[PET-OMat-S (machine-learned potential)] VGaSb [P3112], (0001) surface, 6.9 Å film: surface energy per unit area = 0.9 J m-2
[DFT-r2SCAN] W2MoSi6 [C2/m], (100) surface, 3.9 Å film: surface energy per unit area = 2.4 J m-2
[r2SCAN+D3(BJ)-ATM] ordered InP0.4As0.2Sb0.4(010) [Cm], slab thickness = 4.4 Å (remark: doubtful: it includes the strain energy of another functional's geometry): surface energy per unit area = 0.5 J m-2
[WC] FeSi-type ruthenium monosilicide(001), slab thickness = 9.4 Å (remark: doubtful: it includes the strain energy of another functional's geometry): surface energy per unit area = 2.4 J m-2
[WC] wurtzite AlP [P63mc], (11-20) surface, 7.7 Å film (remark: doubtful: it includes the strain energy of another functional's geometry): surface energy per unit area = 0.9 J m-2
[revPBE] HfIrSi2(100) [Pmn21], slab thickness = 8.1 Å (remark: doubtful: it includes the strain energy of another functional's geometry): surface energy per unit area = 1.3 J m-2
[DFT (LDA)] PbSi3CGe3(010) [Cm], slab thickness = 3.8 Å (remark: doubtful: it includes the strain energy of another functional's geometry): surface energy per unit area = 1.0 J m-2
[r2SCAN+SOC] Tl2WCl6(111) [Fm-3m], slab thickness = 17.4 Å (remark: doubtful: it includes the strain energy of another functional's geometry): surface energy per unit area = 0.1 J m-2